At the ωB97M-V//ωB97X-D3(BJ) level, the gas-phase EI fragmentation SnCl₂(NH₂) + e⁻ → [SnCl(NH₂)]⁺ + Cl + 2e⁻ (remark: not checked against measurements) shows a thermodynamic energy threshold E_thr at 0 K of 10.96 eV.

According to CCSD(T)//ωB97X-D3(BJ), the gas-phase dissociative ionization e⁻ + c-C4H7F → C4H6F (SMILES F[C]1CCC1) + H⁺ + 2 e⁻ (parent molecule: fluorocyclobutane) has a thermodynamic energy threshold E_thr at 0 K of 17.84 eV.

According to RPBE on rescaled r2SCAN geometries, an additional O atom in a-W₃₆Si₁₄N₅₀ (in one cell, at the most stable site, with nearby atoms Si 1.60, Si 1.65, W 2.65 Å away, without zero-point energy) (remark: not checked against measurements; a learned potential made the glass) has a solution energy E_sol at the lowest-energy site (per atom, referenced to triplet O₂ gas) of -3.49 eV.

At the DD-r2SCAN level, Pt on Si's site in alpha-quartz SiO2 (P3221) (net spin 1 μB at charge +1 and 2 μB at charge 0) (remark: the spin is unsure; such values missed their lab check) shows an Eem for electron capture at q = +1 (vertical, if radiative) of 6.49 eV, a vertical defect-to-conduction-band transition energy, initial charge 0 of 9.12 eV, an Eem for hole capture at q = 0 (vertical, if radiative) of 1.47 eV and a vertical valence-band-to-defect transition energy, initial charge +1 of 4.10 eV.

At the r2SCAN meta-GGA level, Co substituting for Al at the Σ3 (112)[11̄0] symmetric tilt grain boundary in NiAl with the CsCl structure (substituting for Al 1.3 Å from the boundary plane, one solute atom per 0.80 nm²) (remark: not checked against measurements; may not be fully relaxed) shows a solute segregation energy, referenced to a substitutional site in bulk NiAl (negative values favour segregation) of -0.29 eV.

According to scalar-relativistic ωB97M-V, an isolated Br⁰–Os⁰ atom pair (lowest electronic state found, head-on collision, by centre-of-mass energy) (remark: not checked against measurements) has a distance of closest approach at 300 eV of 0.927 angstrom, a distance of closest approach at 1000 eV of 0.685 angstrom and a distance of closest approach at 3000 eV of 0.507 angstrom.

According to HSE06 hybrid DFT, polar orthorhombic (Pca21) HfO2 with W on 12.5% of the cation sites and compensating vacancies on 6.25% of the cation sites (stress-free, one quasi-random Hf26W4O64 cell) (remark: not checked against measurements) has an a of 5.309 angstrom, a b-axis lattice parameter of 5.012 angstrom and a c-axis lattice constant of 5.078 angstrom.

At the ωB97M-V//ωB97X-D3(BJ) level, the gas-phase dissociative electron attachment e⁻ + TeBr → Te⁻ + Br (remark: not checked against measurements) shows a thermodynamic energy threshold E_thr at 0 K of 0.24 eV.